Si(111), with one CH3 on each top Si atom, etch step (*Si)3Si(CH3) + HF(g) + H2O(g) → (*Si)2SiF(CH3) + *SiH + H2O(g) (HF breaking the Si-Si back bond, with H2O as the proton's relay), 1.15 nm² cell; RPBE//r2SCAN+rVV10 (remark: not checked against measurements); reaction energy ΔE at the most favourable site found (isolated reactants to isolated products): 0.71 eV
H2* dissociation to 2 H* on CH3/Ru(0001) at a coverage of 6.9 CH3/nm², cell cross-section 1.02 nm^2; optB88-vdW//rev-vdW-DF2 (remark: not checked against measurements); energy of reaction with all species adsorbed separately: -0.26 eV
Ge(110) surface with each topmost Ge atom bonded to one H atom, etch step (*Ge)(*GeH)2GeH + Br2(g) → (*Ge)(*GeH)GeHBr + *GeHBr (Br2 breaking the Ge-Ge chain bond), supercell cross-section 1.36 nm²; r2SCAN+rVV10 (remark: not checked against measurements); product energy relative to the separated reactants: -1.17 eV; energy of reaction from isolated reactants to product at the most favorable site sampled: -1.56 eV
non-crystalline La2Si2O7, reaction Si-O + CH3OH → Si-OCH3 + H-O of one molecule with one Si-O bond, at one 1.62 Å bond of the attacked SiO4 unit, selected for low transition-state energy, the leaving O bound to 1 Si and 2 La at 85° and 125° from the bond; r2SCAN on r2SCAN+rVV10 geometries (remark: the same calculation in r2SCAN+rVV10 missed its lab check on reaction energies; a learned potential made the glass; other bonds change too; the search is unsure in glasses with a metal); ΔrE relative to the infinitely separated molecule and glass, negative if exoergic: -0.17 eV
GaF3(01-12) with one added GaF3 unit, ligand transfer F* + HCl → Cl* + HF, which hands Cl to the added Ga atom (originally bonded to 6 F), 2.01 nm² cell; RPBE//r2SCAN+rVV10 (remark: not checked against measurements; a surface atom is also pulled from its site; the product has a lower form); E_rxn, isolated reactants to isolated products: -0.58 eV; energy to desorb the gaseous product: 0.69 eV
reaction Hf(N(CH3)2)* → Hf(CH3NCH2)* + H* on Si-terminated HfSi(210) (axes b < c < a); rev-vdW-DF2 (remark: this method puts whole depositions too far uphill); energy of reaction with all species adsorbed separately: 0.21 eV
non-crystalline GeS2, reaction Ge-S + HCl → Ge-Cl + H-S of one molecule with one Ge-S bond, a single typical 2.22 Å bond between the attacked Ge (bound to 4 S) and the leaving S (bound to 2 Ge, bond angle 106°); rev-vdW-DF2 on r2SCAN+rVV10 geometries (remark: the same calculation in r2SCAN+rVV10 missed its lab check on reaction energies; a learned potential made the glass); ΔrE relative to the infinitely separated molecule and glass, negative if exoergic: 0.15 eV
hydroxylated monoclinic HfO2(-111), with 2.3 terminal OH and 2.3 bridging OH per nm², reaction O-H* + ZrBr4 → O-ZrBr3* + HBr (first ligand exchange), slab area 1.31 nm² per cell; r2SCAN+rVV10 (remark: not checked against measurements; other bonds change too); E(separated products) − E(separated reactants): -1.22 eV; pre-desorption reaction energy E_rxn (vs. separated reactants): -1.89 eV; energy of desorption of the volatile reaction product: 0.66 eV
reaction W(C6H6)2* → W(cyclo[CCHCHCHCHCH])(C6H6)* + H* on W(110); optB88-vdW//rev-vdW-DF2 (remark: this method puts whole depositions too far uphill; an adsorbate's ring lies on the surface, and has nearly left its metal); energy of reaction with all species adsorbed separately: -4.54 eV
reaction NH3* → NH2* + H* on Rh(211) precovered with 1.7 hfac per nm², 1.78 nm² cell, hfac: hexafluoroacetylacetonate; optB88-vdW//rev-vdW-DF2 (remark: not checked against measurements; the layer has a lower arrangement that the search missed; the search may have missed a lower arrangement of the layer); energy of reaction with all species adsorbed separately: 0.09 eV
amorphous SiO2 surface with 1.4 free OH/nm², etch step (*O)2SiF2 + Cl2(g) → (*O)SiClF2 + *OCl (Cl2 breaking the Si-O back bond; once the site has reacted with 1 HF), at the Si atom initially bonded to two F (1.58, 1.58 Å) and two O (1.59, 1.61 Å), 1.61 Å bond cleaved, 1.45 nm² surface cell; HSE06-D3(BJ)//r2SCAN+rVV10 (remark: not checked against measurements; one patch of a glass that a learned potential made; one site of one small amorphous model; other bonds change too; the surface is metastable, as it has a lower form); product energy relative to the separated reactants: 0.51 eV
dissociation of adsorbed SiI2 into adsorbed SiI and I on Mo/Si-terminated tetragonal MoSi2(110); optB88-vdW//rev-vdW-DF2 (remark: not checked against measurements); energy of reaction with all species adsorbed separately: -0.27 eV
step in which adsorbed Ti(CH3)Cl3 and adsorbed H react to give adsorbed TiCl3 and adsorbed CH4 on Si/Ti-terminated Ti5Si3(0001); RPBE//rev-vdW-DF2 (remark: this method puts whole depositions too far uphill; the program warned about an electronic state); energy of reaction with all species adsorbed separately: -0.27 eV
hexagonal La2O3(0001) hydroxylated to 10.0 OH/nm², reaction O-H* + O-AlEt2* → (O)2AlEt* + C2H6 (later ligand exchange; following O-H* + AlEt3 → O-AlEt2* + C2H6; the grafted Al is bonded to one O and one OH of the surface), periodic surface cell, 1.20 nm²; rev-vdW-DF2//r2SCAN+rVV10 (remark: not checked against measurements; may be largely strain; other bonds change too); reaction energy including product desorption: -0.66 eV; reaction energy with products still adsorbed: -0.88 eV; desorption energy of the volatile product: 0.22 eV
non-crystalline HfSiO4, reaction Si-O + HBr → Si-Br + H-O of one molecule with one Si-O bond, lowest of all such bonds tested; PBE0-D3(BJ) on r2SCAN+rVV10 geometries (remark: the same calculation in r2SCAN+rVV10 missed its lab check on reaction energies; a learned potential made the glass; the search is unsure in glasses with a metal; the attacked bond doesn't fully break); ΔrE relative to the infinitely separated molecule and glass, negative if exoergic: -0.59 eV
reaction CN* → C* + N* on Sc/Si-terminated ScSi(010) (axes c < a < b); rev-vdW-DF2 (remark: not checked against measurements); energy of reaction with all species adsorbed separately: 0.91 eV
the reaction CHCCH* → CHC* + CH* on Hf/N-terminated HfN(100); rev-vdW-DF2 (remark: not checked against measurements); energy of reaction with all species adsorbed separately: 1.33 eV
the reaction Ta(CO)2* → Ta(CO)* + CO* on N-terminated ε-TaN(10-11); r2SCAN+rVV10//rev-vdW-DF2 (remark: this method puts whole depositions too far uphill); energy of reaction with all species adsorbed separately: 0.85 eV
the reaction cyclo[CH(SiI)CHCHCHCH]* → (Cp)* + SiI* on Si-terminated Mo5Si3(110); r2SCAN+rVV10//rev-vdW-DF2 (remark: not checked against measurements; a bond is so stretched that an adsorbate may be little more than its pieces); energy of reaction with all species adsorbed separately: 0.53 eV
bare wurtzite ZnO(10-10), etch step *ZnCl + HCl(g) → *ZnCl-Cl + H (on 1 O), where Cl is shared with Zn (HCl splitting its H-Cl bond; once the site has reacted with 1 HCl), 1.34 nm² cell; HSE06-D3(BJ)//r2SCAN+rVV10 (remark: not checked against measurements); product energy relative to the separated reactants: -2.04 eV
clean Ge(001)-(2×1) apart from the reaction site, reaction I* + H* → HI(g) (recombinative desorption) at the two atoms of one dimer (Ge-I and Sn-H), periodic surface cell, 2.56 nm²; RPBE//r2SCAN+rVV10 (remark: not checked against measurements); reaction energy including product desorption: 1.14 eV; reaction energy with products still adsorbed: 1.12 eV; desorption energy of the volatile product: 0.02 eV
reaction Ru(chd)(CO)3* → Ru(CO)3* + chd* on Al/Ru-terminated RuAl(110), chd: 1,3-cyclohexadiene; r2SCAN+rVV10//rev-vdW-DF2 (remark: this method puts whole depositions too far uphill; the slab's lower magnetic state isn't used); energy of reaction with all species adsorbed separately: -0.51 eV
the reaction Al(CH2CHCH2)I* → AlI* + CH2CHCH2* on Al-terminated NiAl(100); r2SCAN+rVV10//rev-vdW-DF2 (remark: this method puts whole depositions too far uphill); energy of reaction with all species adsorbed separately: -0.79 eV
hydroxylated anatase TiO2(001) surface with a terminal OH density of 4.7 nm⁻², reaction O-H* + O-Ti(NEt2)3* → (O)2Ti(NEt2)2* + HNEt2 (later ligand exchange; following O-H* + Ti(NEt2)4 → O-Ti(NEt2)3* + HNEt2; the grafted Ti is bonded to one O of the surface), periodic surface cell, 1.28 nm²; RPBE//r2SCAN+rVV10 (remark: not checked against measurements); best-site reaction energy, products separated: -1.13 eV
reaction CO* → C* + O* on Ni/Si-terminated NiSi(111) precovered with 8.6 CO per nm², cell cross-section 1.16 nm^2; RPBE//rev-vdW-DF2 (remark: not checked against measurements; the layer rearranges into a higher form than its reference, and a lower one may exist; the surface itself rearranges); energy of reaction with all species adsorbed separately: -0.95 eV
TiN(111) capped by a complete NH layer occupying the next N layer's sites, reaction N-TiCl3* + NH → N-TiCl2(NH)* + Cl (ligand's substitution by a radical; following N-H* + TiCl4 → N-TiCl3* + HCl; the grafted Ti is bonded to one N and two NH of the surface), periodic surface cell, 0.93 nm²; rev-vdW-DF2//r2SCAN+rVV10 (remark: not checked against measurements); energy of reaction between isolated reactants and isolated products: -0.39 eV
the reaction Si2Cl6* → 2 SiCl3* on Si-terminated C54-TiSi2(111) precovered with 8.8 Si per nm², 1.36 nm² cell; optB88-vdW//rev-vdW-DF2 (remark: not checked against measurements); energy of reaction with all species adsorbed separately: -1.00 eV
reaction Cu(hfac)(vtms)* → Cu(CF3C(O)CC(CF3)O)(vtms)* + H* on Cu(111), hfac: hexafluoroacetylacetonate, vtms: vinyltrimethylsilane, SiC5H12; rev-vdW-DF2 (remark: this method puts whole depositions too far uphill); energy of reaction with all species adsorbed separately: 0.46 eV
amorphous Si3N4 with 4.3 F and 4.3 NH per nm², etch step (*N)2(*NH)SiF + HF(g) → (*N)2SiF2···*NH2 (HF adding across the Si-N back bond (to *NH)), at the Si that starts bonded to F at 1.59, N at 1.69, N at 1.80 and N at 1.84 Å, 1.16 nm² cell; rev-vdW-DF2//r2SCAN+rVV10 (remark: not checked against measurements; its edge-sharing tetrahedra may be unusually reactive; one patch of a glass that a learned potential made; one site of one small amorphous model; other bonds change too; the surface is metastable, as it has a lower form); product energy relative to the separated reactants: -2.67 eV
organosilicate glass (SiCOH) with one methyl group to three Si (modelled as Si30C10O55H30), reaction Si-O + CH3OH → Si-OCH3 + H-O of one molecule with one Si-O bond, at one 1.63 Å bond picked for a low transition state, with the attacked Si bonded to 4 O, and the leaving O to 2 Si at an angle of 126° to the bond; rev-vdW-DF2 on r2SCAN+rVV10 geometries (remark: the same calculation in r2SCAN+rVV10 missed its lab check on reaction energies; the glass is a bond-switching model); ΔrE relative to the infinitely separated molecule and glass, negative if exoergic: -0.24 eV
amorphous SiOCN network in which 11% of the atoms are hydrogen (simulation cell Si40O40N18C10H14), reaction Si-O + H2S → Si-SH + H-O of one molecule with one Si-O bond, attack on the Si of an SiO4 unit at one 1.63 Å bond chosen for a low saddle point, leaving O shared by 2 Si with a bridging angle of 156°; r2SCAN on r2SCAN+rVV10 geometries (remark: the same calculation in r2SCAN+rVV10 missed its lab check on reaction energies; the glass is a bond-switching model); ΔrE relative to the infinitely separated molecule and glass, negative if exoergic: 0.53 eV
bond-breaking step N2H4* → NH2NH* + hydrogen adatom on iridium (111) with a preadsorbed CO density of 7.8 nm⁻², cell cross-section 1.03 nm^2; rev-vdW-DF2 (remark: not checked against measurements; the layer rearranges into a higher form than its reference, and a lower one may exist); energy of reaction with all species adsorbed separately: -0.02 eV